Computed values

At the rev-vdW-DF2 level, CH$_2$CHCH$_2$-precovered Mo(110) (2.7 CH$_2$CHCH$_2$ per nm²) with adsorbed CH$_3$O (slab area 1.12 × 10⁻¹⁴ cm² per cell) shows a Bader charge on the adsorbate (net) of -0.64 e, a ΔWF on adsorption of -0.30 eV and an ω$_{max}$ of the adsorbate (harmonic) of 2990 1/cm. According to r2SCAN+rVV10, BF$_3$ on amorphous Al$_2$O$_3$ with 7.2 OH/nm² (molecularly adsorbed at 0.90 per nm²) (remark: one small patch, and a learned potential made the glass; the surface is metastable, as it has a lower form; a bond of the surface opens) has a Bader charge on the adsorbate (net, positive for electron loss) of -0.10 e and a ΔE$_{vac}$ on adsorption of 0.30 eV. At the rev-vdW-DF2 level, SiF$_2$N(CH$_3$)$_2$ adspecies on the Si termination of tetragonal WSi$_2$(112) shows a Bader charge on the adsorbate (net) of -0.46 e, a ΔWF on adsorption, 1.24 nm² per adsorbate of -0.50 eV and an ω$_{max}$ of the adsorbate (harmonic) of 3042 1/cm. At the rev-vdW-DF2 level, Ru(dmbd)(CO)2 adsorbed on Ru(10-11) (dmbd: 2,3-dimethylbutadiene) shows a Bader charge on the adsorbate (net) of -1.00 e, a ΔWF on adsorption, 1.59 nm² per adsorbate of -0.65 eV and an ω$_{max}$ of the adsorbate (harmonic) of 3113 1/cm. According to r2SCAN+rVV10, SiH$_2$ on amorphous SiO$_2$ with 4.1 OH/nm² (molecularly adsorbed at 0.69 per nm²) (remark: one small patch, and a learned potential made the glass; the surface is metastable, as it has a lower form; at best metastable, as a reacted form is lower in r2SCAN+rVV10) has a Bader charge on the adsorbate (net, positive for electron loss) of 0.13 e and a ΔE$_{vac}$ on adsorption of 0.31 eV. According to rev-vdW-DF2, N(CH$_3$)$_2$ adsorbed on the Hf/N-terminated HfN(100) surface (remark: the program warned about an electronic state) has a Bader charge on the adsorbate (net) of -0.64 e, a ΔWF on adsorption, 1.03 nm² per adsorbate of 0.06 eV and an ω$_{max}$ of the adsorbate (harmonic) of 2896 1/cm. According to r2SCAN+rVV10, RuCp2 adsorbed on Ge(100)-(2×1), with one H on each dimer atom (molecularly adsorbed at 0.78 per nm²) has a Bader charge on the adsorbate (net, positive for electron loss) of 0.00 e and a ΔE$_{vac}$ on adsorption of -0.27 eV. According to rev-vdW-DF2, CH$_3$CNCH$_3$ adsorbed on the Al/Sc-terminated Al$_3$Sc(111) surface has a Bader charge on the adsorbate (net) of -1.37 e, a ΔWF on adsorption, 1.16 nm² per adsorbate of -0.59 eV and an ω$_{max}$ of the adsorbate (harmonic) of 3002 1/cm. According to r2SCAN+rVV10, hexafluoroacetylacetone (enol) adsorbed on a free monolayer of MoS2, with one top S in 16 missing (molecularly adsorbed at 0.72 per nm²) has a Bader charge on the adsorbate (net, positive for electron loss) of -0.05 e and a ΔE$_{vac}$ on adsorption of 0.00 eV. At the rev-vdW-DF2 level, Al(N(CH3)2)Cp adsorbed on Al/Ni-terminated NiAl(110) shows a Bader charge on the adsorbate (net) of 0.18 e, a ΔWF on adsorption, 0.94 nm² per adsorbate of -0.88 eV and an ω$_{max}$ of the adsorbate (harmonic) of 3132 1/cm. At the r2SCAN+rVV10 level, HBr adsorbed on Si0.5Ge0.5(100), with OH on each dimer's Si and H on its Ge, on alternate sides of the row (coverage 0.82 per nm², intact) (remark: one random arrangement of the alloy) shows a Bader charge on the adsorbate (net, positive for electron loss) of -0.03 e and a ΔE$_{vac}$ on adsorption of 0.34 eV. According to r2SCAN+rVV10, NO on AlN(0001) where each top Al atom carries either NH$_2$ (three in four) or NH$_3$ (one in four) (molecularly adsorbed at 1.00 per nm²) (remark: the slab has an unscreened polarization field) has a Bader charge on the adsorbate (net, positive for electron loss) of -0.11 e, a ΔE$_{vac}$ on adsorption of 0.27 eV and an adsorbate magnetic moment, Hirshfeld spin analysis, magnitude of 0.99 μB.